Simulation summary

r2SCAN+rVV10 gives HfSbTe4 (C2/m) a formation energy of -0.49 eV per atom.